We ran r²SCAN on Pd$_5$Cu$_4$Au in #123 and found that its calculated fundamental gap including spin–orbit effects is 0.00 eV. When Ca2YbCu2O4Br2 in I4/mmm is calculated with r2SCAN+U+rVV10, the number of 2p electrons per oxygen atom in filled states is 5.1, the band center ε_2p − E$_F$ of occupied O states is -4.36 eV, the number of 4p electrons per bromine atom in filled states is 5.7 and the band center ε_4p − E$_F$ of occupied Br states is -3.97 eV.